Computed values

We ran ωB97X-D3(BJ) on the transition structure for the gas-phase insertion reaction between SiH(CH3)3 and SiH2 to give CH3SiH2SiH(CH3)CH3 (on the singlet surface) and found that its Si-C distance (breaking bond) is 2.15 Å, its Si-C Mayer bond order (breaking bond) is 0.57, its Si-Si distance (forming bond) is 2.41 Å, its Si-Si Mayer bond order (forming bond) is 0.73, its Si-C distance (forming bond) is 2.21 Å and its Si-C Mayer bond order (forming bond) is 0.59.

We ran B3LYP-D4/C-PCM on the third intermediate in the aqueous cleavage of the Si-C bond of Si(OH)F2-CH3 (a cluster model of a low-k organosilicate) by HF2⁻ (3 further explicit waters, etchant at 1 mol/L, associative path; at this point: adduct) and found that its Si-C distance (bond to the leaving group) is 1.892 Å.

When gaseous SiEt2Cl⁻ (singlet, anion of: chlorodiethylsilicon) is calculated with ωB97X-D3(BJ), the Si-C distance (center to ligand) is 1.937 Å, the Si-Cl distance is 2.254 Å, the C-Si-C angle is 97 degrees and the C-Si-Cl angle is 96 degrees.

When the transition state of the gas-phase reaction Al(CH3CH(CH3)O)(CH3)2 + cyclo[CH2SiH2CH2SiH2] → Al(CH2SiH2CH2SiH2CH3)(CH3CH(CH3)O)(CH3) (singlet path; second reactant: a molecular model of a carbosilane ring of two Si; surface modeled: a low-k organosilicate) is calculated with ωB97X-D3(BJ) (remark: another of the model's groups binds in the highest saddle, which may lie too low), the Si-C distance (forming bond) is 2.29 Å and the Si-C Mayer bond order (forming bond) is 0.51.